First-principles data

| formula | system | method | remark | ¹⁷O C_Q [MHz] |
|---|---|---|---|---|
| amorphous In-Ga-O with In:Ga = 2:1 | O atom (bonded to 3 In and 1 Ga; 2.84 Å from the defect) at an O vacancy holding two H (charge 0; as two H on metals; the missing O was bonded to 1 In and 2 Ga; nearest metals Ga at 2.0 Å, Ga at 2.1 Å, In at 2.4 Å, In at 2.9 Å and Ga at 3.6 Å) | LAK on r²SCAN geometries | such values missed their lab check; a learned potential made the glass | 1.36 |